K2NbO2F3 (Pnma) by r2SCAN meta-GGA => energy of formation -3.11 eV/atom
ScMgGa2 (P4/mmm) by r2SCAN meta-GGA => energy of formation -0.49 eV/atom
Ca2MgAg4Ga3 (P-4m2) by r2SCAN meta-GGA => energy of formation -0.28 eV/atom
ZrP2 (I4/mcm) by r2SCAN meta-GGA => energy of formation -1.10 eV/atom
Zr4AsTe5 (C2/m) by r2SCAN+rVV10 => energy of formation -1.11 eV/atom
Sr3IrZn (Pmmn) by r2SCAN meta-GGA => energy of formation -0.21 eV/atom
SrLa2Mn3O9 (P-3c1) by r2SCAN+U => energy of formation -2.88 eV/atom
Ba5V5O14 (C2) by r2SCAN+U => energy of formation -2.90 eV/atom
Hf2V3Fe (P63/mmc) by r2SCAN meta-GGA => energy of formation -0.09 eV/atom
K3Ce2TiS6 (C2/m) by r2SCAN+rVV10 => energy of formation -1.92 eV/atom
ordered RbK0.5Li0.5Te (Ibam) by r2SCAN+rVV10 => energy of formation -1.19 eV/atom
Cu3SnS4 (P-43m) by r2SCAN meta-GGA => energy of formation -0.43 eV/atom
Li2VOF4 (Cc) by r2SCAN+U => energy of formation -3.03 eV/atom
Ba5Zn2In (I4/mcm) by r2SCAN meta-GGA => energy of formation -0.25 eV/atom
LaGdIr2P2O2 (P4mm) by r2SCAN meta-GGA => energy of formation -2.15 eV/atom
Sc6PtP2S3 (C2/m) by r2SCAN meta-GGA => energy of formation -1.82 eV/atom